r2SCAN run on LuPd3 (#221) finished: binding energy per atom relative to free atoms = 5.06 eV atom⁻¹
r2SCAN run on calcium diiodide (#164) finished: binding energy per atom relative to free atoms = 3.39 eV atom⁻¹; vs measured: cohesive energy 221.3 kcal/mol
r2SCAN run on perovskite potassium trifluorozincate finished: binding energy per atom relative to free atoms = 3.83 eV atom⁻¹
r2SCAN run on clathrate-I Ba4Au3Ge20 finished: binding energy per atom relative to free atoms = 3.92 eV atom⁻¹
r2SCAN+rVV10 run on strontianite (strontium carbonate) (#62) finished: binding energy per atom relative to free atoms = 6.15 eV atom⁻¹
r2SCAN+rVV10 run on sulvanite Cu3NbS4 (P-43m) finished: binding energy per atom relative to free atoms = 4.62 eV atom⁻¹
r2SCAN run on LaRhO3 (Pnma) finished: binding energy per atom relative to free atoms = 5.96 eV atom⁻¹
r2SCAN run on K2FeGe3Se8 (#4) finished: binding energy per atom relative to free atoms = 3.39 eV atom⁻¹
r2SCAN run on (NH4)6Sb4(SO4)3F12 (#143) finished: binding energy per atom relative to free atoms = 3.75 eV atom⁻¹
r2SCAN run on La5Ge3 (#193) finished: binding energy per atom relative to free atoms = 4.72 eV atom⁻¹
r2SCAN run on ScOs2 (P63/mmc) finished: binding energy per atom relative to free atoms = 7.18 eV atom⁻¹
r2SCAN run on Hg3AsS4Br (#186) finished: binding energy per atom relative to free atoms = 2.22 eV atom⁻¹
r2SCAN run on cubic double perovskite barium magnesium tungstate finished: binding energy per atom relative to free atoms = 6.08 eV atom⁻¹
RPA run on yttrium tetraboride (#127), single point on the r2SCAN geometry finished: binding energy per atom relative to free atoms = 5.97 eV atom⁻¹
r2SCAN run on B2 ScAg (Pm-3m) finished: binding energy per atom relative to free atoms = 3.71 eV atom⁻¹
r2SCAN+rVV10 run on wurtzite beryllia finished: binding energy per atom relative to free atoms = 6.39 eV atom⁻¹; vs measured: cohesive energy 6.0403 eV per atom (hexagonal, 0 K)
r2SCAN+rVV10 run on CaCl2-type calcium dibromide (#58) finished: binding energy per atom relative to free atoms = 4.02 eV atom⁻¹; vs measured: cohesive energy 259.9 kcal/mol, or 3.757 eV per atom
r2SCAN run on hexagonal perovskite Ba5Nb4O15 finished: binding energy per atom relative to free atoms = 6.46 eV atom⁻¹
RPA run on indium tribromide (#12), r2SCAN+rVV10 optimized structure finished: binding energy per atom relative to free atoms = 2.48 eV atom⁻¹; vs measured: cohesive energy 2.59 eV per atom (heats of formation)
r2SCAN+rVV10 run on trigonal elemental selenium (#154) finished: binding energy per atom relative to free atoms = 2.70 eV atom⁻¹; vs measured: cohesive energy 227.2 kJ/mol (sublimation enthalpy to atoms)
r2SCAN run on monoclinic dilithium carbonate finished: binding energy per atom relative to free atoms = 5.22 eV atom⁻¹
r2SCAN run on CuSO4·5H2O (P-1) finished: binding energy per atom relative to free atoms = 3.77 eV atom⁻¹
r2SCAN+rVV10 run on tetragonal dimanganese antimonide finished: binding energy per atom relative to free atoms = 3.42 eV atom⁻¹
r2SCAN+rVV10 run on barite-type strontium sulphate finished: binding energy per atom relative to free atoms = 5.22 eV atom⁻¹